| formula | symmetry | system | theory | remark | result |
|---|---|---|---|---|---|
| InGa2Al2P5 (11-20) | R3m, rhombohedral | 3.9 Å film | vdW-DF2 | doubtful: it includes the strain energy of another functional's geometry | specific surface energy 0.6 J m-2 |
| schafarzikite-type NiSb2O4 | - | Ge(Sb), 1 in 8 | DFT (PBEsol) | not the ground state | substitutional energy 0.3 eV |
| SiGe5C6 | P31m, trigonal | - | GLLB-SC | - | electron effective mass 0.34 m_0 |
| Ag5AuIn2 | C222 | - | r2SCAN meta-GGA | doubtful: it includes the strain energy of another functional's geometry | formation energy referenced to the I4/mmm phases of Au3In and Ag3In -18.13 meV atom⁻¹ |